Computed values

## zinc blende AlP, (110) surface, 5.8-Å-thick slab
HSE03 results
conduction band minimum below the vacuum level: 4.98 eV

## tetragonal SrTiO3 [I4/mcm, #140], (100) surface, 8.3-Å-thick slab
PBE+U results
conduction band minimum below the vacuum level: 3.04 eV
observed: SrTiO3 (Pm-3m): electron affinity 3.9 eV